Computed values

Crystal, System, Method, Remark, Result
As-terminated GaAs(001)/Al2O3 heterostructure, "As atom (bonded to 1 As at 2.48 Å, 2 Ga at 2.49 to 2.57 Å and 1 Al at 2.72 Å; 2.5 Å from the defect's centre; 0.9 Å into the GaAs from the interface) at an As dangling bond (backed by two Ga and one Al) (charge +1; 1.0 Å into the GaAs from the interface) in a stack", PBEsol ΔSCF on HSE06 geometries, atoms' shifts narrowly missed their lab check; one small model of the interface, defect-induced shift in the As 3d binding energy of the same atom 1.12 eV; initial-state component of the As 3d CLS vs. the same atom in the defect-free cell 1.14 eV; final-state relaxation contribution to the As 3d BE shift vs. the same atom with no defect -0.02 eV
As-terminated In0.5Ga0.5As(001)/Al2O3 heterostructure, "As atom (bonded to 1 Ga at 2.41 Å, 1 Al at 2.56 Å and 1 In at 2.69 Å; 4.2 Å from the defect's centre; 0.6 Å into the In0.5Ga0.5As from the interface) at an As dangling bond (backed by one As, one Ga and one In) with S in place of the As (charge -2; 1.0 Å into the In0.5Ga0.5As from the interface) in a stack", HSE06 ΔSCF, atoms' shifts narrowly missed their lab check; one small model of the interface; the alloy is an ordered stand-in; includes a wider rearrangement of the stack, defect-induced shift in the As 3d binding energy of the same atom -1.19 eV